Computed values

compound; space group; case; functional; remark; E_f [eV]
hexagonal Mg₂IrAl₃; P6₃/mmc; neutral Al antisite on the Mg site, vs. pure elements, 36 atoms/cell; MACE-MPA-0 (machine-learned potential); -; 0.5
tetragonal NaLiPo; P4/nmm; neutral Na vacancy, vs. pure elements, 24 atoms/cell; WC; -; 2.3
KIO3; R3; neutral O vacancy (site 3 of 4), 40-atom cell, from the pure elements; r2SCAN+rVV10; doubtful: it includes the strain energy of another functional's geometry; 1.9
orthorhombic SrAuP; Pmmm; neutral Au antisite on the P site, vs. pure elements, 24 atoms/cell; GGA-PBEsol; -; 0.8
monoclinic Pb₆CdSnS₈; P2/m; neutral interstitial Sn, vs. pure elements, 32 atoms/cell; PET-MAD-S 1.6 (machine-learned potential); -; 2.7
tetragonal Mg₇Au₂In; I4/mmm; neutral Mg antisite on the Au site, vs. pure elements, 50 atoms/cell; r²SCAN; -; 2.5
La2RuPt3As4; P-4m2; neutral La-on-Pt antisite (4-fold site), 30-atom cell, from the pure elements; GGA-PBEsol; -; 1.9
MgZnSiO4; C2/m; neutral Mg vacancy (site 1 of 2), 28-atom cell, from the pure elements; DFT-LDA; doubtful: it includes the strain energy of another functional's geometry; 9.0
monoclinic BaSb₂P; C2/m; neutral Sb antisite on the P site, vs. pure elements, 32 atoms/cell; vdW-DF2; doubtful: it includes the strain energy of another functional's geometry; 0.5
monoclinic HfSn₃S₆Se₂; Pm; neutral Sn vacancy (next to 2 S and 4 Se), vs. pure elements, 24 atoms/cell; HSE06+D3(BJ); doubtful: it includes the strain energy of another functional's geometry; 4.5
tetragonal Ti₃Ag₂; I4/mmm; neutral Ti antisite on the Ag site, 25-atom host supercell, Ag-rich regime; r²SCAN; -; 0.8
trigonal Ti₃Mn₈Al; P3m1; neutral Mn vacancy (site 1 of 4), vs. pure elements, 36 atoms/cell; optB88-vdW; doubtful: it includes the strain energy of another functional's geometry; 2.8
W7Mo; Im-3m; neutral Mo vacancy, 32-atom cell, W-rich; SevenNet-0 (machine-learned potential); -; 2.9
hexagonal IrB₃; P6₃/mmc; neutral B vacancy (6-fold site), 32-atom host supercell, Ir-rich regime; r²SCAN; -; 0.6
Sr2MnFeO6; P4/mmm; neutral Mn vacancy, 40-atom cell, from the pure elements; GGA-PBEsol; -; 6.5
YCu3P2; P-1; neutral P vacancy (5-fold site), 24-atom cell, from the pure elements; PET-OMat-S (machine-learned potential); -; 1.1
In7GaSb8; Pmm2; neutral In vacancy (site 1 of 5), 32-atom cell, from the pure elements; GGA-PBEsol; doubtful; 2.2
CsRb3K2Bi2; P3m1; neutral Cs-on-K antisite (next to 3 Bi, 3 Cs and 3 Rb), 32-atom cell, from the pure elements; mBEEF; doubtful: it includes the strain energy of another functional's geometry; 0.3
tetragonal CsRu₂As₂; I4/mmm; neutral Ru antisite on the As site, vs. pure elements, 25 atoms/cell; r²SCAN; -; 4.3
rhombohedral WMo; R3; neutral Mo vacancy (12-fold site), 32-atom host supercell, Mo-rich regime; r2SCAN+SOC; -; 3.8
Cd3HgSe3Te; P3m1; neutral Se-on-Te antisite, 32-atom cell, from the pure elements; AM05; doubtful: it includes the strain energy of another functional's geometry; -0.3
Sr2AlBiO6; P21/c; neutral O vacancy (site 2 of 3), 40-atom cell, from the pure elements; HSE; -; 1.8
monoclinic Sb₄SeTe₅; Cm; neutral Te vacancy (site 1 of 5), vs. pure elements, 30 atoms/cell; LDA+SOC; doubtful: it includes the strain energy of another functional's geometry; 1.5
triclinic Pd₅Bi₂; P1̄; neutral Pd vacancy (site 3 of 4), 28-atom host supercell, Bi-rich regime; GGA-PBEsol; -; 0.1
orthorhombic Hf₃MnN; Cmcm; neutral Hf vacancy (site 1 of 2), vs. pure elements, 30 atoms/cell; DFT-LDA; doubtful: it includes the strain energy of another functional's geometry; 5.5
trigonal K₂Pb₂Ge₂O₇; P3̄; neutral O vacancy (2-fold site), vs. pure elements, 26 atoms/cell; DFT-LDA; -; 3.8
orthorhombic Ca₅InSi₂; Fmmm; neutral Ca vacancy (7-fold site), vs. pure elements, 32 atoms/cell; HSE; doubtful: it includes the strain energy of another functional's geometry; 2.4
monoclinic In₅Ga₂As₃Sb₄; Cm; neutral As vacancy (next to 4 In), vs. pure elements, 42 atoms/cell; MACE-MPA-0 (machine-learned potential); -; 1.7
orthorhombic TiRuSi; Pnma; neutral interstitial Li atom, vs. pure elements, 24 atoms/cell; GGA-PBEsol; -; 2.3
monoclinic Y₂CrMnO₆; P2₁/c; neutral Y vacancy, vs. pure elements, 40 atoms/cell; HSE; "not the ground state; doubtful: it includes the strain energy of another functional's geometry"; 10.6
monoclinic TiNi₃Si₄; Pm; neutral Si vacancy (site 2 of 4), vs. pure elements, 32 atoms/cell; vdW-DF2; doubtful: it includes the strain energy of another functional's geometry; -0.8
trigonal CsCu₃S₂; P3̄m1; neutral S vacancy, vs. pure elements, 36 atoms/cell; GGA-PBEsol; -; 3.1